Simulation summary

α-cristobalite SiO2(101) with 4.9 single silanols per nm², etch step (*O)2SiF2 + NH3(g) → (*O)SiF2(NH2) + *OH (NH3 breaking the Si-O back bond; once the site has reacted with 1 HF), 1.63 nm² cell by HSE06-D3(BJ)//r²SCAN+rVV10 with a CCSD(T) cluster correction (remark: r2SCAN+rVV10 missed its lab check on barriers) => barrier height ΔE‡ above the adsorbed pre-reaction complex 1.71 eV, E_TS (relative to separated reactants) 1.03 eV, reverse barrier height 0.68 eV
clean silicon (001) 2×1 surface under an equibiaxial in-plane strain of +3.0%, reaction AsH3(g) → AsH2* + H* (dissociative adsorption) at the two atoms of one dimer (bare Si and bare Si), 2.51 nm² slab cell by r²SCAN+rVV10 (remark: this method missed its lab check on barriers) => ΔE‡ (from the adsorbed state) 0.53 eV, TS energy vs. separated reactants -0.47 eV, activation energy of the reverse reaction 2.12 eV
otherwise clean Si₀.₅Ge₀.₅(001)-(2×1) coherently strained to Si (−2.0% strain), reaction SiH2Cl* → SiH2* + Cl* (decomposition of an adsorbed fragment; the group's Cl moves to a surface Si atom that is three or more bonds from its site, and its Si atom bonds to a surface Ge atom that is two bonds from its site) at the two atoms of one dimer (Si-SiH2Cl and Si-Cl), 2.36 nm² slab cell by RPBE//r²SCAN+rVV10 (remark: r2SCAN+rVV10 missed its lab check on barriers; a state with two lone dangling bonds may have a lower, spin-polarized form; one random arrangement of the alloy; the reference surface relaxed to a lower form) => activation barrier 1.05 eV, activation energy of the reverse reaction 0.82 eV
β-Si3N4(0001) with 6.0 OH and 6.0 NH per nm², reaction N-H* + Hf(OtBu)4 → N-Hf(OtBu)3* + tBuOH (Hf(OtBu)4 = tetrakis(tert-butoxo)hafnium), 1.50 nm² cell by rev-vdW-DF2//r²SCAN+rVV10 (remark: r2SCAN+rVV10 missed its lab check on barriers; a higher saddle may lie on the way; the slab has a lower form) => barrier height measured from the adsorbed state 1.67 eV, apparent activation energy relative to the separated reactants 0.83 eV